According to MACE-MPA-0 (machine-learned potential), Pt$_3$Mn$_4$ in R3, rhombohedral (remark: not the ground state) has a cell volume per atom of 15 A^3/atom.